Calculated properties

We ran PBE+U on SrCaNi₂O₄ (Pmmm) and found that its E_f is -2.0 eV atom⁻¹.
We ran DFT (r2SCAN) on Sc₃GaAlN₅ (I4mm) (+1.5% (001) biaxial strain) and found that its harmonic mean of the directional hole effective masses is 0.346 m_e, its total energy per atom referenced to zero strain is 5.609 meV atom⁻¹ and its avg. in-plane stress (+ = tension) is 5.680 GPa.
When zinc-blende CuBr is calculated with rSCAN, the elastic modulus C44 is 16.62 GPa, the Voigt-Reuss-Hill Poisson ratio ν_VRH is 0.395, the longitudinal sound velocity vl (polycrystalline) is 3.502 km/s, the shear sound speed (polycrystalline) is 1.458 km/s and the θD from elastic constants is 173.2 K. Experiment gives CuBr (F-43m) a C44 of 14.7 GPa, a longitudinal speed of sound of 3.33 km/s (single crystal, low temperature, resonant Brillouin scattering) and a Debye temperature of 207 K (300 K).
When rock-salt PbTe (Fm-3m) (+0.5% biaxial strain in the (001) plane) is calculated with GW (G0W0 from PBEsol), the calculated band gap is 1.1 eV. Experimentally, unstrained PbTe (Fm-3m) has a band gap of 0.31 eV (direct).
We ran revPBE on NbMo3N4 (P-6m2) and found that its calculated band gap is 0.0 eV.
When CdHgMg₂Se₄ (Pmm2) ([010], [100] shear strain component = +1.5%) is calculated with DFT-PBE, the ⟨dNN⟩ is 2.623 angstrom, the shortest Cd–neighbor distance in the first coordination shell is 2.679 angstrom and the longest center-to-vertex distance in the Cd coordination polyhedron is 2.679 angstrom.
When GeInSbS₄ (I4̄m2) is calculated with DFT (LDA) (remark: doubtful: it includes the strain energy of another functional's geometry), the E_f is -0.4 eV atom⁻¹.
When Pb2SnTiO6 (R3m) is calculated with DFT-PBEsol, the E_f is -1.9 eV atom⁻¹.